First-principles data

Crystal & Symmetry & Theory & Result \\
\hline
Ba2Au3 & R-3m & r²SCAN & compression modulus 39 GPa \\
SrMgIn$_6$ & Amm2 & r²SCAN & smallest indium–indium separation d$_{min}$ 2.98 angstrom; closest Mg–In contact distance 3.01 angstrom; closest Sr–In contact distance 3.39 angstrom \\
Ba$_2$YTe$_3$ & C2/m & r2SCAN+rVV10 & plasma frequency 2.93 eV; √⟨v_F²⟩ 5.88 ×10⁵ m/s; ρ$_0$ × λ 34.2 ×10⁻¹⁶ Ω m²; plasma frequency along the direction where it is lowest 2.77 eV; largest intraband plasma frequency 3.02 eV; product of bulk resistivity and mean free path (ρ$_{0λ}$) along the optimal axis 32.4 ×10⁻¹⁶ Ω m² \\
FeTi(PO$_4$)$_2$ & P1 & r2SCAN+U & volume 12 A^3/atom \\
ZrPd$_6$Pt$_2$ & P4$_2$/mnm & r²SCAN & ε$_2$^inter(0.5 eV) 83; ε$_2$^inter(0.75 eV) 57; ε$_2$^inter(1 eV) 39; ε$_2$^inter(1.25 eV) 35; ε$_2$^inter(1.5 eV) 27; ε$_2$^inter(2 eV) 22 \\
Ti8Nb2Ir & C2/m & r²SCAN & 3d-projected local density of states at the Fermi level per eV per titanium atom 1.03; 4d-projected local density of states at the Fermi level per eV per niobium atom 0.74; 5d-projected local density of states at the Fermi level per eV per iridium atom 0.15 \\
Hf4FeCo3 & I4/mmm & r²SCAN & free-carrier plasma energy without interband screening 4.24 eV; smallest principal value of unscreened ħω_p 4.14 eV; lowest plasmon energy 18.37 eV; total solar absorptance of an opaque surface 50 %; luminous transmittance of a 10 nm thick film 25 %; width of the energy range where the principal components of Re ε differ in sign 0.00 eV \\
MgMnAs & P4/nmm & r²SCAN & d ln μ/d ln V of the magnetic moment μ 0.71; bulk modulus −V(∂P/∂V) 65.4 GPa \\
Sc$_{10}$Al$_3$Sb$_3$ & P-62m & r²SCAN & Bader volume averaged over Sc sites 14.5 Å^3; Bader volume averaged over Al sites 34.0 Å^3; Bader volume averaged over Sb sites 36.9 Å^3 \\
La$_8$Si$_5$Bi & I-4 & r²SCAN & number of electrons in occupied 5d states per La atom 2.0; E$_F$-referenced center of mass of the occupied La 5d partial DOS -2.02 eV; number of electrons in occupied 4f states per La atom 0.1; E$_F$-referenced center of mass of the occupied La 4f partial DOS -1.35 eV; number of electrons in occupied 3p states per Si atom 3.0; E$_F$-referenced center of mass of the occupied Si 3p partial DOS -1.55 eV \\
Ra$_2$CePtO$_6$ & Fm-3m & r2SCAN shifted to the HSE06 gap & threshold energy for direct absorption of 10 per micrometer 3.36 eV; linear absorption coefficient (direct transitions, 589 nm) 0.00 per μm; ideal solar conversion efficiency of a 0.5 micron thick PV cell without phonon-assisted absorption 2.6 % \\
ScHfAu$_2$Ga$_2$ & P-6m2 & r²SCAN & Bader volume averaged over Sc sites 11.4 Å^3; Bader volume averaged over Hf sites 14.5 Å^3; Bader volume averaged over Au sites 24.8 Å^3; Bader volume averaged over Ga sites 17.0 Å^3 \\
Ti$_7$Co$_3$ & P6$_3$mc & r²SCAN & intensity reflection coefficient at 450 nm 56 %; intensity reflection coefficient at 550 nm 56 %; intensity reflection coefficient at 633 nm 60 %; intensity reflection coefficient at 650 nm 60 % \\
Pd$_2$Se$_3$ & C2/m & r²SCAN & volume 21 A^3/atom \\
Sc$_4$GaTe$_2$Se & P2/m & r²SCAN & Bader volume averaged over Sc sites 12.2 Å^3; Bader volume averaged over Ga sites 31.6 Å^3; Bader volume averaged over Te sites 37.3 Å^3; Bader volume averaged over Se sites 30.8 Å^3 \\
Ca$_4$Au$_3$Ge & I4/mmm & r²SCAN & V$_{zz}$(Ca) 0.63 ×10²¹ V/m²; electric field gradient asymmetry η at the calcium nucleus 0.68; modulus of the calcium nuclear quadrupole coupling e²Qq/h 0.624 MHz; position of the highest-frequency peak in the calcium NQR spectrum 0.127 MHz; V$_{zz}$(Ge) 2.59 ×10²¹ V/m²; electric field gradient asymmetry η at the germanium nucleus 0.00 \\
PtSc7Br12 & R-3 & r2SCAN+rVV10 & density of states effective mass for electrons 3.9 m₀; effective density of states at the conduction band edge at 300 K 1.9e+20 cm^-3; spacing of the two lowest conduction bands in the spin channel of the CBM 0.00 eV; separation between the spin-up and spin-down conduction band minima 0.09 eV; m$_h$* 7.9 m₀; hole DOS effective mass 3.9 m₀ \\
UV$_2$Al$_{20}$ & Fd-3m & r²SCAN & volume 16 A^3/atom \\
K$_2$PdCl$_4$F$_2$ & I4/mmm & r²SCAN & Bader volume averaged over K sites 21.2 Å^3; Bader volume averaged over Pd sites 11.7 Å^3; Bader volume averaged over Cl sites 29.3 Å^3; Bader volume averaged over F sites 17.7 Å^3 \\
C$_{22}$H$_{18}$CuN$_{10}$O$_{14}$S$_4$ & P-1 & HSE06 & calculated bandgap 2.6 eV \\
Hg$_2$(HF$_2$)F$_4$ & C2/m & r²SCAN & 5d-projected local density of states at the Fermi level per eV per mercury atom 0.43; 1s-projected local density of states at the Fermi level per eV per hydrogen atom 0.00; 2p-projected local density of states at the Fermi level per eV per fluorine atom 0.24 \\
Cs$_2$Pb$_2$Si$_2$O$_7$ & P-3m1 & r²SCAN & V$_{zz}$(Cs) 4.50 ×10²¹ V/m²; electric field gradient asymmetry η at the cesium nucleus 0.00; modulus of the cesium nuclear quadrupole coupling e²Qq/h 0.373 MHz; position of the highest-frequency peak in the cesium NQR spectrum 0.080 MHz; V$_{zz}$(Pb) -30.1 ×10²¹ V/m²; electric field gradient asymmetry η at the lead nucleus 0.00 \\
GaTaO$_4$ & Cmmm & r²SCAN & electron effective mass m* 0.72 m₀ \\
KEuFeO3 & Cmcm & HSE06 & calculated bandgap E$_g$ for a single spin orientation 4.16 eV \\